| crystal | system | functional | remark | transition level above valence band of In0.5Ga0.5As (+3/-1) [eV] |
|---|---|---|---|---|
| In vacancy near where Al2O3 meets the cation-terminated (001) face of In0.5Ga0.5As | 3.3 Å into the In0.5Ga0.5As from interface 2, the lower cation-terminated (001) face of In0.5Ga0.5As against Al2O3, at a site bonded to 4 As | TASK | one site in one model; the defect moves or rebonds away from this site; includes a wider rearrangement of the stack; not converged with the cell's size; the same calculation in HSE06 missed its lab check | 0.04 |